First-principles data

r2SCAN on HSE06 geometries run on 4H-SiC in P63mc, B on C's site next to Mg on Si's site, 4H polytype, charge 0, spin 1/2, on the hexagonal site of Si and the quasi-cubic site of C, about C1 symmetry, nucleus: C with 3 Si at 1.83 to 1.85 Å and 1 Mg at 2.07 Å, 3.43 Å from the atom with the most spin (remark: this charge is never the stable one) finished: net spin on the atom (in its Voronoi cell) = 0.104 electrons
DD-PBE0 on HSE06 geometries run on hafnium dioxide (HfO2) in No. 29, Al–Ti complex (Al_Hf–Ti_Hf), charge 0, spin 1/2, about C1 symmetry, nucleus: Hf with 7 O at 2.06 to 2.32 Å, 3.54 Å from the atom with the most spin (remark: a lower, rearranged state exists; the electron may be partly the host's own) finished: net spin on the atom (in its Voronoi cell) = -0.001 electrons
r2SCAN on HSE06 geometries run on hexagonal lanthanum(III) oxide, Ge–vacancy complex (Ge_La–V_La), charge -1, spin 1/2, about C1 symmetry, nucleus: La with 7 O at 2.28 to 2.88 Å, 2.88 Å from the atom with the most spin (remark: this charge is never the stable one) finished: net spin on the atom (in its Voronoi cell) = -0.004 electrons